Formula & Symmetry & Theory & Interband ε2 (0.5 eV) & Interband ε2 (0.75 eV) & Interband ε2 (1 eV) & Interband ε2 (1.25 eV) & Interband ε2 (1.5 eV) & Interband ε2 (2 eV) \\
\hline
Zn$_{4}$Ni$_{5}$Mn & P4/mmm & DFT-r2SCAN & 51 & 32 & 22 & 19 & 19 & 14 \\